DFT results

Q: What does r2SCAN meta-GGA give for monoclinic CuFeSe4 (P21/c)?
A: The E_form is -0.21 eV/atom.

Q: What does r²SCAN+U give for rhombohedral RbNpO2(NO3)3 (R-3c)?
A: The total magnetic moment per atom is 0.06 μB per atom.

Task: estimate the r2SCAN meta-GGA result for hexagonal La10In3As3 (P-62m) (remark: metallic, and in good metals electrons carry most of the heat).
Answer: bulk/shear modulus ratio 1.94, speed of longitudinal sound waves 3.64 km/s, speed of sound (transverse waves) 2.01 km/s, average sound speed v_avg 2.24 km/s, θ_Debye 210 K and lower limit of lattice thermal conductivity 0.42 W/m-K

Task: estimate the r2SCAN meta-GGA result for monoclinic La2ScRhO6 (P21/c).
Answer: electron effective mass 1.20 m_0

Q: What does r²SCAN+rVV10 give for La2IrTe (R-3m)?
A: The intraband plasma frequency is 3.69 eV, the rms Fermi velocity ⟨v_F²⟩^(1/2) is 5.14 ×10⁵ m/s, the ρλ is 19.1 ×10⁻¹⁶ Ω m², the min. plasma freq. is 3.58 eV, the maximum plasma frequency is 3.89 eV and the resistivity scaling figure of merit ρλ for the best axis is 16.2 ×10⁻¹⁶ Ω m².

Task: estimate the r²SCAN+U+rVV10 result for monoclinic Tl2Cu2MnBr6 (C2/m).
Answer: electron density-of-states effective mass 0.56 m_0, N_c at room temperature 1.1e+19 cm⁻³, gap to the next-higher conduction band in the same spin channel 0.33 eV, hole effective mass 2.2 m_0, effective hole mass for density of states calculations 3.0 m_0 and N_V (300 K) 1.3e+20 cm⁻³

Task: estimate the r2SCAN meta-GGA result for tetragonal Fe2Sb (P4/nmm).
Answer: modulus of rigidity (G) 45.9 GPa, modulus of elasticity in tension 118 GPa, Poisson ratio (ν) 0.29, density 7.93 g/cm3, bulk modulus 92.8 GPa and universal anisotropy factor A_U 0.13

Q: What does r2SCAN meta-GGA give for L12 scandium trialuminide (Pm-3m)?
A: The real relative permittivity (n² − k²) at 633 nm is 11 and the imaginary part of the dielectric function at 633 nm is 35.

Task: estimate the r2SCAN meta-GGA result for rhombohedral Hf2ZrN2 (R-3m).
Answer: magnitude of the Zr quadrupole coupling constant 4.22 MHz, highest zero-field quadrupole resonance frequency of the Zr nuclei 1.26 MHz, nitrogen electric field gradient (V_zz) -0.37 ×10²¹ V/m², N quadrupolar asymmetry parameter η_Q 0.00, magnitude of the N quadrupole coupling constant 0.181 MHz and highest zero-field quadrupole resonance frequency of the N nuclei 0.136 MHz

Q: What does r2SCAN meta-GGA give for monoclinic dibarium magnesium disilicate?
A: The average QTAIM charge of Ba is 1.65 e, the average QTAIM charge of Mg is 1.75 e, the average QTAIM charge of Si is 3.30 e and the average QTAIM charge of O is -1.66 e.

Q: What does r2SCAN meta-GGA give for Ti4CoPd3 (P4/mmm)?
A: The R at λ = 450 nm is 46 %, the R at λ = 550 nm is 45 %, the R at λ = 633 nm is 53 % and the R at λ = 650 nm is 54 %.

Task: estimate the r²SCAN+rVV10 result for orthorhombic BaAuScTe2Se (Cmcm).
Answer: electron effective mass 0.75 m_0

Task: estimate the r2SCAN meta-GGA result for orthorhombic CaIr2In3 (Cmcm).
Answer: Ir 5d orbital occupancy per atom 8.2, occupied Ir 5d band center relative to the Fermi level -2.48 eV, In 5s orbital occupancy per atom 1.2, occupied In 5s band center relative to the Fermi level -6.01 eV, In 5p orbital occupancy per atom 2.1 and occupied In 5p band center relative to the Fermi level -3.45 eV

Task: estimate the r2SCAN meta-GGA result for cubic BaNi4Si12 (Im-3).
Answer: density 4.36 g/cm3

Q: What does r2SCAN meta-GGA give for monoclinic Y8GaAl2 (C2/m)?
A: The average volume of yttrium atoms by Bader partitioning is 23.2 Å3, the average volume of gallium atoms by Bader partitioning is 41.0 Å3 and the average volume of aluminum atoms by Bader partitioning is 41.5 Å3.

Q: What does r2SCAN meta-GGA give for tetragonal MgHf2Co2 (P4/mbm)?
A: The magnesium electric field gradient (V_zz) is 2.72 ×10²¹ V/m², the Mg quadrupolar asymmetry parameter η_Q is 0.00, the magnitude of the Mg quadrupole coupling constant is 13.1 MHz, the highest zero-field quadrupole resonance frequency of the Mg nuclei is 3.93 MHz, the hafnium electric field gradient (V_zz) is 15.3 ×10²¹ V/m² and the Hf quadrupolar asymmetry parameter η_Q is 0.03.